Calculated properties

Y3GaO (space group Cmcm), Cd substituting for Ga, 1 in 6; r2SCAN meta-GGA; average DOS within approximately ±0.4 eV of the Fermi level: 0.662 states/eV per atom
trigonal Mg-Au compound Mg3Au (space group No. 157), Ni replacing Au (Ni_{Au}), 1 in 18; optB88-vdW; average DOS within approximately ±0.4 eV of the Fermi level: 0.292 states/eV per atom
orthorhombic V3Ni4Si4 (vanadium nickel silicide) (space group No. 71), neutral Ni vacancy defect (Va_{Ni}), 33-atom cell; DFT (PBEsol); average DOS within approximately ±0.4 eV of the Fermi level: 0.857 states/eV per atom
monoclinic NbWS3Te (space group No. 6), neutral antisite Nb on the W sublattice (Nb_{W}), 36-atom cell; r2SCAN+SOC; average DOS within approximately ±0.4 eV of the Fermi level: 0.456 states/eV per atom
monoclinic Pt-Pd-Ni compound PtPd3Ni4 (space group No. 12); r2SCAN meta-GGA; average DOS within approximately ±0.4 eV of the Fermi level: 1.060 states/eV per atom; largest atomic spin magnetic moment: 0.978 μB
tetragonal Sr-Hf-Ir-Al compound SrHfIr2Al (space group No. 119), Zr replacing Hf (Zr_{Hf}), 1 in 5; r2SCAN meta-GGA; average DOS within approximately ±0.4 eV of the Fermi level: 0.492 states/eV per atom
AlB2-type YB2; rMS-RPBEl; average DOS within approximately ±0.4 eV of the Fermi level: 0.316 states/eV per atom
trigonal HfZrO (hafnium zirconium oxide) (space group No. 156); r2SCAN meta-GGA; average DOS within approximately ±0.4 eV of the Fermi level: 0.260 states/eV per atom; Hill shear modulus: 107.7 GPa; Young's modulus (Voigt–Reuss–Hill average): 269.3 GPa; elastic constant C11: 328.1 GPa; elastic constant C12: 98.27 GPa; elastic constant C13: 115.3 GPa
cubic Sc6Ga2O (scandium gallium oxide) (space group No. 225), neutral antisite Ga on the Sc sublattice (Ga_{Sc}), 36-atom cell; DFT (PBEsol); average DOS within approximately ±0.4 eV of the Fermi level: 0.927 states/eV per atom
monoclinic Y5Se5S2 (space group No. 12), Te replacing S (Te_{S}), 1 in 6; HSE06 hybrid DFT; average DOS within approximately ±0.4 eV of the Fermi level: 0.146 states/eV per atom
PdAuAgIn (space group I-4m2), Cd substituting for Pd, 12.5% Cd; DFT (PBEsol); average DOS within approximately ±0.4 eV of the Fermi level: 0.350 states/eV per atom
Cr3Si-type Nb3Pt, Zn replacing Pt (Zn_{Pt}), 1 in 8; vdW-DF2; average DOS within approximately ±0.4 eV of the Fermi level: 1.046 states/eV per atom
tetragonal Ti2IrPtCu2Al2 (space group No. 115), Pb replacing Al (Pb_{Al}), 1 in 8; r2SCAN meta-GGA; average DOS within approximately ±0.4 eV of the Fermi level: 0.462 states/eV per atom
Y3SnTe2 (space group C2/m), Zr substituting for Y (site 2 of 2), 1 in 15; DFT (PBEsol); average DOS within approximately ±0.4 eV of the Fermi level: 0.384 states/eV per atom
tetragonal BaMnRhP2 (barium manganese rhodium phosphide) (space group No. 119); HSE06 hybrid DFT; average DOS within approximately ±0.4 eV of the Fermi level: 0.370 states/eV per atom
Hf2Zr2TiN5 (space group I4mm); mBEEF; average DOS within approximately ±0.4 eV of the Fermi level: 0.357 states/eV per atom